First-principles data

With rev-vdW-DF2, we obtain for SO3 (space group P21/c, no. 14) (uniaxial strain ∥ [001]: +2%, transverse dimensions constant) a conduction-band effective mass of 0.82 mₑ.
Calculations on Cs2TeCl4I2 (space group I4/m, no. 87) with HSE yield a conduction-band effective mass of 0.49 mₑ.
Calculations on anatase-type ZrO2 (space group I41/amd) with GGA-PBEsol yield a conduction-band effective mass of 0.61 mₑ.
With r²SCAN, we obtain for SrMg3PbN4 (space group P-1) (P1 order with 27% unlike pairs) a conduction-band effective mass of 0.17 mₑ.
With GGA-PBEsol, we obtain for MgZrCoIn (space group F-43m, no. 216) (cell parameters taken from MgZrIrIn) a conduction-band effective mass of 1.28 mₑ.
With mBJ, we obtain for 2H-CuGaO2 (space group P63/mmc) (+2% uniaxial strain along [0001], other dimensions held) a conduction-band effective mass of 0.55 mₑ.
Calculations on PbSrAsBr (space group R3m, no. 160) (cell parameters taken from PbSrPBr) with rev-vdW-DF2 yield a conduction-band effective mass of 0.20 mₑ.
With r2SCAN+D3(BJ), we obtain for C7H6P2 (space group P21) a conduction-band effective mass of 2.29 mₑ.
Calculations on SrHOCl (space group P63mc, no. 186) (+2.25% biaxial strain parallel to (11-20), zero out-of-plane strain) with MS-PBEl yield a conduction-band effective mass of 0.45 mₑ.
Calculations on CsMg4SbAs2 (space group P4/mmm, no. 123) ((100) in-plane biaxial strain of +1%) with r²SCAN (remark: doubtful) yield a conduction-band effective mass of 0.24 mₑ.
Calculations on W2MoSe6 (space group P-6m2) (at 1.5 GPa) with optB88-vdW (remark: doubtful) yield a conduction-band effective mass of 0.59 mₑ.
With rVV10, we obtain for C2H7N3O2 (space group P-1, no. 2) (at p = 1 GPa) a conduction-band effective mass of 3.10 mₑ.
With GGA-PBEsol, we obtain for MgVO3 (space group Cmcm, no. 63) ((010) in-plane biaxial strain of -3%) (remark: doubtful) a conduction-band effective mass of 2.34 mₑ.
Calculations on C10H6B2F4N4 (space group C2/m, no. 12) (at p = 6 GPa) with r2SCAN+D3(BJ) (remark: doubtful) yield a conduction-band effective mass of 3.69 mₑ.
With GLLB-SC, we obtain for MgSnCl6 (space group R-3) a conduction-band effective mass of 0.92 mₑ.
Calculations on InGa4Al2Sb7 (space group R3m, no. 160) with r²SCAN (remark: doubtful: the gap is so narrow that the bands may be inverted) yield a conduction-band effective mass of 0.03 mₑ.
Calculations on Cs3KRb2Se6 (space group Imm2) with GGA-PBEsol yield a conduction-band effective mass of 0.68 mₑ.
Calculations on KBa2BiO5 (space group Immm, no. 71) (-1.5% biaxial strain parallel to (010), zero out-of-plane strain) with LAK yield a conduction-band effective mass of 0.76 mₑ.
With sX-LDA, we obtain for HfMo2Se8 (space group P-3m1, no. 164) a conduction-band effective mass of 0.66 mₑ.
With DFT-LDA, we obtain for ScSb3Se4Te2 (space group Cm, no. 8) a conduction-band effective mass of 0.29 mₑ.
Calculations on C6H14N2 (space group P21/c, no. 14) ((001) in-plane biaxial strain of +1.5%) with r2SCAN+D3(BJ) yield a conduction-band effective mass of 1.34 mₑ.
With HSE06+D3(BJ), we obtain for C2H6Cd (space group P21/c, no. 14) a conduction-band effective mass of 0.80 mₑ.
Calculations on ZnTl3AsSe4 (space group P1) with TASK yield a conduction-band effective mass of 0.11 mₑ.
With GGA-PBEsol, we obtain for Sr4Sn3O10 (space group I4/mmm, no. 139) (+2.4% biaxial strain parallel to (100), zero out-of-plane strain) a conduction-band effective mass of 0.27 mₑ.